Simulation summary

Mn4Al (I4/m) / DFT-r2SCAN / near-Fermi-level density of states (DOS, window half-width ≈ 0.2 eV): 1.189 states/eV per atom